First-principles data

a-Al2O3-SiO2-P2O5 (43.1 mol% Al2O3 and 10.8 mol% P2O5, balance SiO2) was studied in r2SCAN+rVV10 (remark: a learned potential made the glass; the cells have voids), where its Cahill minimum lattice thermal conductivity at 300 K equals 1.2 W/mK, its high-T Cahill-Watson-Pohl minimum thermal conductivity equals 1.4 W/mK, its compressional wave velocity equals 6.45 km s⁻¹ and its shear wave speed equals 3.73 km s⁻¹. a-Al2O3-SiO2 (43.8 mol% SiO2, balance Al2O3) was studied in r2SCAN+rVV10 (remark: a learned potential made the glass; this method failed its lab check; its conductivities tend to be low), where its AF thermal conductivity at 100 K equals 0.509 W/mK, its AF thermal conductivity at 150 K equals 0.788 W/mK, its AF thermal conductivity at 200 K equals 1.00 W/mK, its AF thermal conductivity at 250 K equals 1.16 W/mK, its AF thermal conductivity at 400 K equals 1.43 W/mK and its AF thermal conductivity at 500 K equals 1.52 W/mK.